Calculations on KAgF4 (C2/m) with r2SCAN yield a computed band gap E_g of 2.31 eV. Calculations on CdInAlTe4 (I-4) with HSE06 yield a computed band gap E_g of 2.15 eV. With HSE06, we obtain for AuPS₄ (P1̄, #2) a computed band gap E_g of 1.81 eV. With HSE06, we obtain for Bi₂O₂Te (I4/mmm, #139) a computed band gap E_g of 0.33 eV. With HSE06, we obtain for ScF₃ (Fd3̄m, #227) a computed band gap E_g of 9.35 eV. Calculations on NaInSeS (R3m) with HSE06 yield a computed band gap E_g of 2.09 eV. With DD-RSH-CAM with spin-orbit coupling, we obtain for Be4In3Al5S16 (P1) a computed band gap E_g of 4.29 eV. With r2SCAN+rVV10, we obtain for SrHSeI (P63mc) a computed band gap E_g of 3.75 eV. With rev-vdW-DF2, we obtain for LaRuSi (P4/nmm) a computed band gap E_g of 0.00 eV. Calculations on BaSbF (Pnma) with HSE06 yield a computed band gap E_g of 0.00 eV. With r2SCAN+rVV10, we obtain for K₂Ti₆O₁₂Se (C2/m, #12) a computed band gap E_g of 0.89 eV. With HSE06, we obtain for LiBi2OsO6 (R3) a computed band gap E_g of 2.10 eV.